{"formula": "Ca2ZrTiO6", "sg": "I4/m, tetragonal", "xc": "r2SCAN+rVV10", "formation energy per atom [eV atom⁻¹]": -3.53}
{"formula": "RhSbCo2O6", "sg": "R3, rhombohedral", "xc": "PBE+U", "formation energy per atom [eV atom⁻¹]": -1.46}